When Si self-diffusion along the Σ5 (001) twist grain boundary in diamond-cubic Si (with charge 0) is calculated with DFT (r2SCAN) (remark: not checked against measurements), the migration barrier of the Si vacancy (along [310]) is 1.89 eV, the migration barrier of the Si vacancy (along [-130]) is 1.89 eV, the migration barrier of the Si self-interstitial (along [310]) is 1.00 eV and the migration barrier of the Si self-interstitial (along [-130]) is 1.21 eV.